Computed values

Calculations on interstitial Pt in amorphous HfO2 (charge q = +2, EF − E_VBM = Eg/2, mean of the per-cell minimum-energy sites) with r²SCAN+rVV10 on r²SCAN geometries (remark: not checked against measurements; a learned potential made the glass; the glass settled further in some cells) yield a solution energy (against bulk Pt) of 2.62 eV and a solution energy (against a free Pt atom) of -3.49 eV. With HSE06 on r²SCAN geometries, we obtain for cubic SrTiO3 (Pm-3m) with Si on 12.5% of the Ti sites (2.1×10²¹ cm⁻³) (periodic array of neutral dopants, at the undoped r2SCAN lattice, no spin-orbit coupling) (remark: not checked against measurements) a dopant scattering potential for electrons (rms matrix element times cell volume, between states 0.80 Å⁻¹ apart and 0.09 eV from the band edge) of 58 eV Å³. With r²SCAN+rVV10, we obtain for the etch step *PdCl + *Cl → PdCl2(g) (the Pd is an adatom, and takes Cl from the terrace) on Cl-covered Pd(111) (3.8 Cl atoms per nm² on the terrace) (simulation cell with a 1.05 nm² cross-section parallel to the surface) (remark: r2SCAN+rVV10's magnetism here may be an artefact; the saddle may be that of another motion) a Bader charge of the reacting Cl atom at the transition state of -0.42 e. Calculations on the reaction O-Si(NCO)3* + H2O → O-Si(NCO)2(OH)* + HNCO (co-reactant's ligand exchange; following O-H* + Si(NCO)4 → O-Si(NCO)3* + HNCO; the grafted Si is bonded to one O of the surface) on α-cristobalite SiO2(101) surface with 4.9 single silanol groups/nm² (calculated in a cell of 1.63 square nanometers) with rev-vdW-DF2//r²SCAN+rVV10 (remark: r2SCAN+rVV10 missed its lab check on barriers) yield an activation barrier (from the adsorbed state) of 0.98 eV, a transition-state energy (relative to the separated reactants) of 0.27 eV and a reverse barrier (from the adsorbed products) of 1.00 eV. With binary-encounter-Bethe (BEB) theory on Hartree-Fock orbitals with an ωB97M-V threshold, we obtain for gaseous Ni(CO)2(NMe3) (name: dicarbonyl(trimethylamine)nickel) (remark: not checked against measurements; its ionization threshold is unsure) a total electron-impact ionization cross section at 8 eV of 0.147 Å², a total electron-impact ionization cross section at 10 eV of 0.501 Å², a total electron-impact ionization cross section at 12 eV of 0.896 Å² and a total electron-impact ionization cross section at 15 eV of 1.74 Å². With RPBE//rev-vdW-DF2, we obtain for adsorbed SiHCl2 on CoSi(100) (mixed Co/Si termination, Cl precoverage 8.5 nm⁻²) (1.17 nm² of surface per periodic cell) (remark: the same calculation in rev-vdW-DF2 missed its lab check on clean surfaces; the surface itself rearranges) a formation energy (against HCl(g), SiH4(g) and H2(g)) of 0.63 eV. Calculations on interstitial O near the interface of amorphous HfO2 on amorphous SiO2 (1.3 Å into the amorphous HfO2 from interface 1, bonded to 3 Hf at charge +1, bonded to 1 Hf + 1 Si at charge -2) with HSE06 (remark: one site in one model; a metastable level; includes a wider rearrangement of the stack; not converged with the cell's size; its depth differs with its charge; this method missed its lab check) yield a transition level above valence band of amorphous HfO2 (-1/-2) of 1.03 eV, a transition level below conduction band of amorphous HfO2 (-1/-2) of 4.52 eV, a transition level above valence band of amorphous SiO2 (-1/-2) of 1.85 eV and a transition level below conduction band of amorphous SiO2 (-1/-2) of 5.63 eV. With HSE06, we obtain for a technetium-on-hafnium substitution in monoclinic hafnium oxide (space group #14) (charge +1, spin 1, about C1 symmetry, nucleus: O with 1 Tc at 2.13 Å, 3 Hf at 2.19 to 2.27 Å and 2 O at 2.42 to 2.44 Å, 2.13 Å from the atom with the most spin) a principal ¹⁷O hyperfine value (smallest in size) of -0.25 MHz, a principal ¹⁷O hyperfine value (middle in size) of -2.46 MHz, a principal ¹⁷O hyperfine value (largest in size) of 8.95 MHz and a core-polarization part of the isotropic ¹⁷O hyperfine coupling of -1.25 MHz. With DD-r²SCAN, we obtain for a gallium-on-zinc substitution paired with the oxygen vacancy in zinc oxide (ZnO) (total magnetic moment 0 μB for q = +3 and 1 μB for q = +2, metastable configuration at q = +2) (remark: one charge is never the lowest (negative U); the pair isn't bound at some charges; such values missed their lab check) a relaxation energy (charge +3, from the geometry of charge +2) of 1.27 eV, a Huang Rhys factor (charge +3, from the geometry of charge +2) of 73, an effective phonon energy (charge +3, along the +3/+2 configuration coordinate) of 15 meV, an effective phonon energy (charge +2, along the +3/+2 configuration coordinate) of 16 meV and an emission width at 0 K (hole capture at charge +2) of 0.43 eV. Calculations on B out-diffusion at the Mo/Si-terminated tetragonal MoSi2(110) surface (from the preferred subsurface site in the top 2.15 Å to the preferred adsorption site, at 1.9 B atoms per nm²) with r²SCAN+rVV10 on rescaled rev-vdW-DF2 geometries (remark: not checked against measurements; metastable, as a structure with a displaced host atom lies lower; the highest saddle may be that of a move along the surface; the saddle leads to a state with a displaced host atom) yield an overall barrier (without zero-point energy) of 0.20 eV. With r²SCAN, we obtain for an extra Ag atom in amorphous ZrSiO4 (charge -1, mean over cells' lowest sites) (remark: this method missed its lab check; a learned potential made the glass) a distance from Ag to its nearest atom of 2.47 Å. Calculations on a carbon-on-nitrogen substitution paired with a magnesium-on-aluminum substitution in aluminum nitride (AlN) (charge 0, spin 1, about Cs symmetry, nucleus: N with 4 Al at 1.87 to 1.92 Å, 3.11 Å from the atom with the most spin, mean of 2 alike) with PBEsol on HSE06 geometries (remark: the ground state is unsure) yield an isotropic ¹⁴N hyperfine coupling a of 1.20 MHz, an axial ¹⁴N hyperfine coupling b (A∥ = a + 2b) of 1.87 MHz, a quadrupole coupling eQVzz/h of ¹⁴N of 0.41 MHz and a net spin on the atom (in its Voronoi cell) of 0.068 electrons.